Simulation summary

We ran PW6B95-D3(BJ)//ωB97X-D3(BJ) on the protonolysis reaction Nb(CH₃)₃Cl₂(g) + HCOOH(g) → Nb(HCOO)(CH₃)₃Cl(g) + HCl(g) (remark: the same calculation in ωB97M-V missed its lab check on transition metals' reaction enthalpies) and found that its heat of reaction ΔH at 298 K is 16.0 kJ mol⁻¹.